Simulation summary

Experiment gives Sb2Te3 (phase not stated) a band gap of 0.3 eV (thermal gap, slowly crystallized samples; zero gap also reported).
Task: estimate the HSE06+D3 result for Sb2Te3 (P-3m1).
Answer: calculated band gap Eg 0.6 eV

Task: estimate the r²SCAN result for BaSr5SSe3Te2 (Cm) (ε_[100] = -2.4%, uniaxial).
Answer: energy difference ΔE with respect to the unstrained lattice 5.091 meV atom⁻¹ and uniaxial normal stress (compression negative) -2.082 GPa

Q: What does r²SCAN give for TiNi2Si (P63/mmc) (using the ScNi2Si cell parameters)?
A: The ab-plane electron-phonon resistivity at room temperature is 46.09 μΩ cm, the phonon-induced electrical resistivity in the c direction at room temperature is 171.9 μΩ cm, the electron-phonon coupling strength λ is 0.696 and the electronic mean free path ℓ at room temperature is 3.973 nm.

Q: What does PET-OMat-S (machine-learned potential) give for ordered Mg0.5Cd0.5S0.25Se0.5Te0.25 (Amm2) (remark: without LO-TO splitting)?
A: The top zone-centre optical mode is 302 cm^-1.

Q: What does PBEsol+DMFT give for Pd3Al2GaO6 (C2/m)?
A: The largest screened d-shell local moment in the paramagnetic phase is 0.071 Bohr magnetons, the maximum equal-time d-shell moment is 0.882 Bohr magnetons and the quasiparticle mass renormalization is 1.249.

Q: What does HSE06 give for LaAuPdGe2 (I-4m2) (remark: doubtful: it includes the strain energy of another functional's geometry)?
A: The formation energy from the elements is -0.8 eV per atom.

Task: estimate the MACE-MPA-0+D3(BJ) (machine-learned potential) result for NaBGeO4 (I-4).
Answer: G_Hill 45.84 GPa, Hill-averaged Young's modulus 117.4 GPa, C11 168.3 GPa, C12 47.27 GPa, C13 61.58 GPa and C33 129.3 GPa

Q: What does PBEsol give for LuBiO4 (C2/c) (remark: doubtful)?
A: The average high-frequency dielectric constant is 7.368 and the polarization-averaged long-wavelength refractive index is 2.714.

Q: What does vdW-DF-C09 give for LaFBrI (R3m)?
A: The lowest Γ-point phonon frequency excluding acoustic modes (imaginary reported as negative) is 81.65 cm^-1.

In the lab, CuGaSe2 (I-42d) shows a band gap of 1.68 eV (bulk).
Task: estimate the DD-PBE0 result for CuGaSe2 (P42/m).
Answer: calculated min. direct gap 3.607 eV

Task: estimate the PET-MAD-S 1.6 (machine-learned potential) result for BaO (P42/mnm).
Answer: atomic volume 26 Å³/atom

Task: estimate the HISS result for ZrSi2 (Cmcm) (-3% biaxial strain in the (001) plane) (remark: without LO-TO splitting).
Answer: top zone-centre optical mode 472 cm^-1

Task: estimate the OFR2 result for Na2SrSiO4 (I-42m).
Answer: formation energy from the elements -2.5 eV per atom

Task: estimate the rMGGAC result for Ga2Al5Sb7 (R3m).
Answer: calculated min. direct gap 1.551 eV

Task: estimate the r²SCAN+rVV10 result for Hg3MoN4 (Pmn21).
Answer: atomic volume 16 Å³/atom

Q: What does PBEsol give for In6P3As2Sb (P-4m2)?
A: The bulk modulus B is 58 GPa.